Ga4Pd3Pt (R3), Al_Ga (next to 6 Ga, 6 Pd and 1 Pt), 1 in every 16 substituted
functional: DFT-r2SCAN
density of states N(E) averaged over approximately EF ± 0.4 eV: 0.249 states/eV per atom

PtAu3 (Pmm2), neutral Au vacancy (site 3 of 3), 32-atom cell
functional: r2SCAN+rVV10
density of states N(E) averaged over approximately EF ± 0.4 eV: 0.420 states/eV per atom

YPdAuAg (I-4m2), neutral Y vacancy, 32-atom cell
functional: TM
density of states N(E) averaged over approximately EF ± 0.4 eV: 0.431 states/eV per atom

CN5Ti6 (P-3m1)
functional: HISS
density of states N(E) averaged over approximately EF ± 0.4 eV: 0.281 states/eV per atom

CaMgY2 (P4mm), Vac_Y⁰ (next to 4 Ca and 8 Y), cell size N_atoms = 32
functional: HISS
density of states N(E) averaged over approximately EF ± 0.4 eV: 1.038 states/eV per atom

MoSe3TaTe (Pmm2), Fe_Mo (next to 4 Se and 2 Te), 25% Fe substitution
functional: LDA+SOC
density of states N(E) averaged over approximately EF ± 0.4 eV: 0.490 states/eV per atom

CrHf2Si2 (P4/mbm), W_Cr, 1 in every 6 substituted
functional: N12
density of states N(E) averaged over approximately EF ± 0.4 eV: 0.512 states/eV per atom

HfNiRuSc (F-43m)
functional: DFT-HSE06
density of states N(E) averaged over approximately EF ± 0.4 eV: 0.507 states/eV per atom

Ir2Si3Ti3 (Cmcm)
functional: DFT-r2SCAN
density of states N(E) averaged over approximately EF ± 0.4 eV: 0.608 states/eV per atom

TaRuPt2 (P4/mmm), Mo substituting for Ta, 1 in 8
functional: DFT-PBEsol
density of states N(E) averaged over approximately EF ± 0.4 eV: 0.576 states/eV per atom

ScPt2Si2 (P4/nmm), Ta substituting for Sc, 1 in 8
functional: DFT-PBEsol
density of states N(E) averaged over approximately EF ± 0.4 eV: 0.370 states/eV per atom

C2GeHf4S (P-6m2), C_i⁰, cell size N_atoms = 32
functional: DFT-HSE06
density of states N(E) averaged over approximately EF ± 0.4 eV: 0.211 states/eV per atom

AgCu6Pd11Y18 (P31m)
functional: DFT-r2SCAN
density of states N(E) averaged over approximately EF ± 0.4 eV: 0.630 states/eV per atom

AuIn4Pd (P4/mmm)
functional: r2SCAN+D3(BJ)-ATM
density of states N(E) averaged over approximately EF ± 0.4 eV: 0.347 states/eV per atom

Ba2Mg17 (R-3m), Sr substituting for Ba, 1 in 4
functional: AM05
density of states N(E) averaged over approximately EF ± 0.4 eV: 0.506 states/eV per atom

HfPd9Sn2 (P4/mmm), As_Sn, 1 in every 4 substituted
functional: revTPSS
density of states N(E) averaged over approximately EF ± 0.4 eV: 0.334 states/eV per atom

Heusler AlNbRu2, Ir_Ru, 1 in every 16 substituted
functional: BEEF-vdW
density of states N(E) averaged over approximately EF ± 0.4 eV: 0.343 states/eV per atom

SiTi3 (Cmcm)
functional: DFT-PBEsol
density of states N(E) averaged over approximately EF ± 0.4 eV: 1.008 states/eV per atom

ScZr2InN (P4/mmm)
functional: DFT (LDA)
density of states N(E) averaged over approximately EF ± 0.4 eV: 0.678 states/eV per atom

Bi6CaSr (P4/mmm), La_Sr, 1 in every 4 substituted
functional: DFT-HSE06
remark: doubtful
density of states N(E) averaged over approximately EF ± 0.4 eV: 0.487 states/eV per atom

FeMn3Si4 (R3)
functional: DFT-r2SCAN
density of states N(E) averaged over approximately EF ± 0.4 eV: 0.416 states/eV per atom
spin polarization P close to the Fermi level: -43.97 %
max. atomic spin moment ms: 2.207 μ_B

NbSi (P213), Ta_Nb, 1 in every 16 substituted
functional: DFT-r2SCAN
density of states N(E) averaged over approximately EF ± 0.4 eV: 0.444 states/eV per atom

BCCoLa (Cc)
functional: DFT-HSE06
remark: doubtful: the average over energy may be far from the value at the Fermi level itself, and can even change the other way
density of states N(E) averaged over approximately EF ± 0.4 eV: 0.357 states/eV per atom

Cd3Ga4InZn4 (I4mm)
functional: DFT-PBEsol
density of states N(E) averaged over approximately EF ± 0.4 eV: 0.351 states/eV per atom
ΔH_mix relative to ZnInGa (P4/nmm) and ZnCdGa (P4/nmm): 1.341 meV atom⁻¹

PtRhY (Imma), Pt_Y⁰, cell size N_atoms = 36
functional: DFT-HSE06
density of states N(E) averaged over approximately EF ± 0.4 eV: 0.562 states/eV per atom

AsIn3NSb (Imm2), Cd_In (site 1 of 3), 1 in every 15 substituted
functional: HSEsol
density of states N(E) averaged over approximately EF ± 0.4 eV: 0.108 states/eV per atom

Y7Pd2Se2 (Imm2)
functional: optB88-vdW
density of states N(E) averaged over approximately EF ± 0.4 eV: 0.942 states/eV per atom

Pd3Tl2Se2 (R-3m)
functional: DFT-HSE06
density of states N(E) averaged over approximately EF ± 0.4 eV: 0.411 states/eV per atom

CrHf4N3 (P63/mmc)
functional: DFT-PBEsol
density of states N(E) averaged over approximately EF ± 0.4 eV: 0.496 states/eV per atom
spin polarization P close to the Fermi level: 5.36 %
VRH shear modulus G: 114.3 GPa
Young's modulus (Voigt–Reuss–Hill average): 285.1 GPa
c11: 365.1 GPa
c12: 126.7 GPa

IrYZr (P31m), Ir_i⁰, cell size N_atoms = 27
functional: DFT-r2SCAN
density of states N(E) averaged over approximately EF ± 0.4 eV: 0.841 states/eV per atom

Sb5SeY6 (C2/m)
functional: vdW-DF-cx
density of states N(E) averaged over approximately EF ± 0.4 eV: 0.237 states/eV per atom

Co5NiS8 (F-43m), Cu_Ni, 1 in every 4 substituted
functional: DFT-r2SCAN
density of states N(E) averaged over approximately EF ± 0.4 eV: 0.572 states/eV per atom